DFT results

The (11-20) surface of TaNbC2 (space group R3m) (7.7 Å film) was studied in r²SCAN, where its calculated band-gap energy equals 0.00 eV.
Within HISS, a slab model of the (11-20) surface of RuAgCu<sub>2</sub> intermetallic (about 8 Å thick) is found to have a calculated band-gap energy of 0.00 eV.
Within r2SCAN+rVV10, a (110)-oriented surface of tetragonal TaNiAl<sub>2</sub> intermetallic (space group P4/mmm, no. 123) (4.0 Å film) is found to have a calculated band-gap energy of 0.00 eV.
Within HSE03, an isolated sheet of orthorhombic Br1 Te1 Y1 (space group Pmmn, no. 59) (2 layers) is found to have a calculated band-gap energy of 1.93 eV.
Within r²SCAN, a (10-11)-oriented surface of rhombohedral Ca<sub>4</sub>Pd<sub>2</sub>Au intermetallic (space group R-3m, no. 166) (12.7 Å film) is found to have a calculated band-gap energy of 0.00 eV.
Within HISS, TaTe2Br2 (space group C2/m) is found to have a calculated band-gap energy of 0.00 eV.
Within r²SCAN, the (10-11) surface of SrMg2P2O8 (space group P-3) (11.8 Å film) is found to have a calculated band-gap energy of 4.96 eV.
A (100)-oriented surface of tetragonal Ba1 Li2 Si1 Te4 (space group I-42m, no. 121) (3.7 Å film) was studied in HSE06, where its calculated band-gap energy equals 2.39 eV.
A (100)-oriented surface of orthorhombic Ca<sub>2</sub>MgPt<sub>2</sub> intermetallic (space group Immm, no. 71) (8.6 Å film) was studied in HSE06, where its calculated band-gap energy equals 0.00 eV.
The (100) surface of Rb2NbO3F (space group I4mm) (6.0 Å film) was studied in r2SCAN+D3(BJ), where its calculated band-gap energy equals 1.26 eV.
Within HSE06, the (100) surface of ZrSnO4 (space group I-4m2) (7.9 Å film) is found to have a calculated band-gap energy of 4.42 eV.
Within PBEsol, a (100)-oriented surface of tetragonal BaPdSn<sub>3</sub> intermetallic (space group I4mm, no. 107) (9.8 Å film) is found to have a calculated band-gap energy of 0.00 eV.
monoclinic copper cobalt iridium sulfide Cu<sub>2</sub>CoIrS<sub>4</sub> (space group Pm, no. 6) was studied in N12-SX, where its calculated band-gap energy equals 1.73 eV.
Within HSE06, a (11-20) film of Ta4SnC2P (about 8 Å thick (on the ordered crystal's own axes), with Ge for the outermost Sn) is found to have a calculated band-gap energy of 0.00 eV.
A (11-20)-oriented surface of trigonal strontium calcium silver arsenide SrCaAg<sub>2</sub>As<sub>2</sub> (space group P-3m1, no. 164) (6.7 Å film) was studied in HISS, where its calculated band-gap energy equals 0.68 eV.
A (010)-oriented surface of monoclinic sodium mercury fluoride Na<sub>2</sub>HgF<sub>4</sub> (space group C2/m, no. 12) (8.5 Å film) was studied in BEEF-vdW, where its calculated band-gap energy equals 2.18 eV.
tetragonal zirconium titanium silicide ZrTiSi (space group P4/nmm, no. 129) was studied in WC, where its calculated band-gap energy equals 0.00 eV.
Within PBEsol, orthorhombic strontium palladium tin phosphide SrPd<sub>2</sub>SnP (space group Fmm2, no. 42) is found to have a calculated band-gap energy of 0.00 eV.
trigonal C1 O2 Zr6 (space group P-31m, no. 162) was studied in r2SCAN+rVV10, where its calculated band-gap energy equals 0.00 eV.
Within PBEsol+D3(BJ), InAlS3 (space group C2/m) is found to have a calculated band-gap energy of 1.56 eV.
The (11-20) surface of Sc2Au4ZnGa (space group R-3m) (11.5 Å film) was studied in HISS, where its calculated band-gap energy equals 0.00 eV.
orthorhombic manganese monoboride (MnB) (space group Cmcm, no. 63) was studied in HSEsol, where its calculated band-gap energy equals 0.00 eV. Measurements on MnB (Pnma) find a band gap of 0 eV (a metal, no gap).
Within vdW-DF-cx, tetragonal ZrVMoGa<sub>4</sub> intermetallic (space group I-4m2, no. 119) is found to have a calculated band-gap energy of 0.00 eV.
Within r²SCAN, a (11-20)-oriented surface of trigonal As1 O6 Pt1 Tl1 (space group P312, no. 149) (10.2 Å film) is found to have a calculated band-gap energy of 0.38 eV.
Within HSE06, a (010)-oriented surface of monoclinic ZrTi<sub>4</sub>Mn intermetallic (space group C2/m, no. 12) (8.9 Å film) is found to have a calculated band-gap energy of 0.00 eV.
A (11-20)-oriented surface of hexagonal LaCo<sub>2</sub> intermetallic (space group P6/mmm, no. 191) (5.8 Å film) was studied in HSE06, where its calculated band-gap energy equals 0.00 eV.
Within GLLB-SC, MgCd2Se2Te (space group Cmc21) is found to have a calculated band-gap energy of 1.52 eV.
Within HSE06, Ni2NdP2 (space group I4/mmm) is found to have a calculated band-gap energy of 0.00 eV.
A (010)-oriented surface of orthorhombic Ir2 Mg1 Rh1 Y3 Zn2 (space group Amm2, no. 38) (18.5 Å film) was studied in r²SCAN, where its calculated band-gap energy equals 0.00 eV.
Within HSE06, orthorhombic Ac1 Na1 Pb2 S3 Se1 (space group Imm2, no. 44) is found to have a calculated band-gap energy of 1.75 eV.
A slab model of the (110) surface of Y<sub>2</sub>ZnIn intermetallic (about 10 Å thick) was studied in HSE06, where its calculated band-gap energy equals 0.00 eV.
Within HSE06, a slab model of the (100) surface of TiCoPtGa intermetallic (about 10 Å thick, with In for the outermost Ga) is found to have a calculated band-gap energy of 0.00 eV.